Calculated properties

| Formula | Symmetry | System | Method | Remark | Result |
|---|---|---|---|---|---|
| niobium carbide (NbC) | Fm-3m | vacancy-mediated In diffusion, substitutional on the C site, paired with V_C | RPBE on r²SCAN geometries | not checked against measurements; the ideal crystal is unstable in this method | binding energy of the solute–vacancy pair (positive values mean binding) -0.05 eV |
| heavily gallium-doped InP (F-43m, 1.2×10²¹ dopant atoms/cm³ on 6.25% of the indium sites) | - | periodically repeated neutral impurity, at the pure host's r2SCAN+rVV10 lattice constants, SOC not included | TASK on r²SCAN geometries | not checked against measurements | root-mean-square matrix element for electron scattering by dopants, multiplied by the cell volume, at wavevector transfer 1.07 Å⁻¹ and 0.81 eV from the band edge 24 eV Å³ |
| 4H-silicon carbide | - | complex of vanadium on the Si site and Be on the Si site, 4H polytype, charge -2, spin 1/2, on the hexagonal site of Si and the quasi-cubic site of Si, about Cs symmetry, nucleus: Be with 4 C at 1.88 to 1.96 Å, part of the defect, 2.9 Å from the atom with the most spin | PBEsol on HSE06 geometries | - | isotropic ⁹Be HFCC a_iso 0.45 MHz; axial hyperfine constant (A∥ − a_iso)/2 of the ⁹Be nucleus -0.38 MHz; beryllium-9 nuclear quadrupole coupling constant (NQCC) 0.49 MHz; atomic spin population (Voronoi partitioning) -0.004 electrons |
| the reaction Zr(N(CH3)2)4(g) + 2 SiH3N(CH3)2(g) → ZrSi2(s) + 6 CH3NCH2(g) + 6 H2(g) | - | - | optB88-vdW//rev-vdW-DF2 | this method missed its lab check, putting depositions too far uphill | electronic energy change of the reaction, ΔE 7.49 eV; ΔrG at 200 °C, pi = 1 bar for every gas 0.80 eV; ΔrG at 300 °C, pi = 1 bar for every gas -0.36 eV; ΔrG at 400 °C, pi = 1 bar for every gas -1.53 eV |
| CH3CH(CH3)NCH adsorbed on the NiSi (010) facet terminated by nickel and silicon (b axis shortest, c axis longest) | - | - | r²SCAN+rVV10//rev-vdW-DF2 | the same calculation in rev-vdW-DF2 missed its lab check | formation energy taking CH4(g), NH3(g) and H2(g) as reference states 2.59 eV |
| reaction Ru(hfac)2(CO)2* + O* → Ru(hfac)(CO)2* + CF3C(O)2CHC(CF3)O* on Ru(0001) precovered with 5.0 O per nm² | - | 1.59 nm² cell, hfac: hexafluoroacetylacetonate | harmonic transition-state theory on RPBE//rev-vdW-DF2 | only an estimate, as no saddle converged; may be too fast, as any rise to the separated fragments isn't counted | log10 of the forward rate constant in s⁻¹ at 200 °C, per site at unit coverages -4.2; log10 of the forward rate constant in s⁻¹ at 300 °C, per site at unit coverages -1.1; log10 of the forward rate constant in s⁻¹ at 400 °C, per site at unit coverages 1.1 |
| amorphous Ga-Zn oxide (Ga:Zn = 1:5) | - | Zn atom (bonded to 4 O; 3.04 Å from the defect) at interstitial H (charge -1; as H on metal; nearest metals Zn at 1.6 Å, Zn at 1.8 Å, Zn at 3.0 Å, Zn at 3.0 Å and Zn at 3.2 Å) | LAK on r²SCAN geometries | such values missed their lab check; a learned potential made the glass; usually not the lowest form at this charge | electric quadrupole interaction constant C_Q(⁶⁷Zn) 33.3 MHz |
| hexagonal boron nitride | - | complex of H at an interstitial site and C on the N site, at the measured lattice, charge -1, spin 1/2, about C3v symmetry, nucleus: C with 1 H at 1.29 Å and 3 B at 1.51 Å, part of the defect, 1.29 Å from the atom with the most spin | HSE06 | this charge is never the stable one | smallest-magnitude principal value of the ¹³C hyperfine tensor 91.6 MHz; intermediate-magnitude principal value of the ¹³C hyperfine tensor 91.6 MHz; ¹³C hyperfine principal value Azz (largest in magnitude) 103 MHz; core spin-polarisation contribution to the ¹³C Fermi contact term -0.73 MHz |
| (100) twin boundary in monoclinic HfO2 with Y substituted on a Hf site | - | solute on the Hf sublattice 1.1 Å from the boundary plane, charge state -1, coverage one atom per 1.10 nm² | r²SCAN | not checked against measurements; no finite-size charge correction | energy change on moving the solute from a substitutional site in bulk HfO2 to the segregation site -0.06 eV |
| beta-Ga2O3 | C2/m | Ge on Ga's site next to Ti on Ga's site, charge +1, spin 1/2, on the Ga site with 4 O at a mean 1.84 Å and the Ga site with 6 O at a mean 2.00 Å, about C1 symmetry, nucleus: Ga with 4 O at 1.83 to 1.87 Å, 3.43 Å from the atom with the most spin | DD-PBE0 on HSE06 geometries | - | ⁶⁹Ga nuclear quadrupole coupling eQV_zz/h 15.2 MHz; atomic spin population (Voronoi partitioning) 0.001 electrons |
| glassy La2Si2O7 | - | one H2 molecule, at one cell's bottleneck, in a ring of 2 La, 4 Si and 6 O atoms, centred 1.79 Å from the nearest atom of the undisturbed glass, closest contact H to O 2.05 Å, at the transition state | r²SCAN+rVV10 | a learned potential made the glass; bonds of the glass change | sum of the net Bader charges of the molecule's atoms -0.01 e; internuclear distance of the molecule's bond 0.737 Å; maximum displacement magnitude among the glass matrix atoms 1.08 Å; glass deformation energy E_def 0.31 eV |
| 2H-aluminum nitride | - | complex of a N vacancy and Be on the Al site, charge -1, spin 1/2, about Cs symmetry, nucleus: Al with 3 N at 1.90 to 1.91 Å, with the most spin | r²SCAN on HSE06 geometries | the isotropic part lacks core polarization | isotropic component of the aluminum-27 hyperfine interaction 474 MHz; b(²⁷Al) = (A∥ − A_iso)/2 25.1 MHz |
| aqueous cleavage of the Si-As bond of SiH2(OH)-AsH2 (a cluster model of arsenic-doped silicon) by OH⁻ with N(CH3)4⁺ | - | 3 more waters included explicitly, 1 mol dm⁻³ etchant with its components already associated, proceeds associatively | r²SCAN-D4/SMD//B3LYP-D4 | this method missed its lab check; in ωB97M-V/SMD it lies below a neighboring minimum, so is no barrier from that side | ΔG(isolated reactants → transition state 2) for cleavage of the Si–As bond at 25 °C -5.9 kJ/mol |
| zirconium (Zr) | P63/mmc | Sc substitutional | optB86b-vdW on r²SCAN geometries | not checked against measurements | solution energy of Sc relative to bulk Sc -0.15 eV |
| β-Si3N4(0001) with 6.0 NH2/nm² and 6.0 NH/nm² | - | band of the symmetric N-H stretch of NH2 bonded to Hf (3 modes per cell) at the reacting site before the step N-H* + N-Hf(NH2)3* → (N)2Hf(NH2)2* + NH3 (earlier: HfCl4 binds at N-H and loses Cl as HCl, then NH3 replaces the grafted group's Cl with NH2, releasing HCl (three times)), cell covering 1.5 square nanometres | GGA-PBEsol | not checked against measurements; rough, from few k-points | IR intensity per cell summed over both in-plane directions 3.9 km/mol |
| Si(001)-(2×1) slab with the remaining surface sites passivated by hydrogen | - | band of the Si-Cl stretch of Cl bonded to Si (mixed with the antisymmetric Si-C stretch of C bonded to four Si; 2 modes per cell) at the reacting site after the step SiH2Cl2(g) → SiH2Cl* + Cl* (at the two atoms of one dimer (bare Si and bare C)), cell covering 2.4 square nanometres | GGA-PBEsol | the product may have lower forms; less sure, as it couples to atoms that were held | intensity-weighted band centre (harmonic) 512 1/cm |